First-principles data

| Compound | System | Method | Remark | Energy barrier for the surface reaction from the adsorbed initial state [eV] |
|---|---|---|---|---|
| the reaction H2* → 2 H* on Ru(0001) precovered with 2.9 tmm per nm² | 1.02 nm² cell, tmm: trimethylenemethane | rev-vdW-DF2 | this method missed its lab check on clean surfaces' barriers; an adsorbed state may be short-lived | 0.03 |
| the reaction MoOCl* → MoCl* + O* on Mo(111) | - | rev-vdW-DF2 | this method missed its lab check | 0.78 |